First-principles data

Calculations on Hf2Ta2Al3 (P6/mmm) with r2SCAN yield a shear elastic modulus of 104 GPa and a Young's modulus of 253 GPa. Calculations on a Pd₃Pt₂(103) slab (No. 139) with PBEsol yield an E_surf of 1.94 J/m^2. With HSE06, we obtain for LuTiSbO₆ (No. 149) a calculated band gap of 4.67 eV. Calculations on the (10-11) surface of C36 MgNi2 (P63/mmc) with r²SCAN+rVV10 yield an E_surf of 2.06 J/m^2. With HSE06, on the structure from r²SCAN+U, of the electrons alone, at long wavelengths, we obtain for MgNiP₂O₇ (No. 5) a n_max − n_min of 0.022 and an index of refraction (n) of 1.688. Calculations on TlFeBr₃ (No. 62) with r²SCAN+rVV10 yield a formation energy of -0.83 eV/atom. Calculations on rock-salt yttrium monotelluride with r2SCAN yield a formation energy of -1.52 eV/atom. Calculations on C15 CaNi2 (Fd-3m) with r²SCAN, from the optical spectrum yield an intraband plasma energy ħω_p of 3.30 eV.